Simulation summary

Li₄MnPtO₆ [C2]
functional: r²SCAN+U
on-site magnetic moment m_Mn: 2.66 Bohr magnetons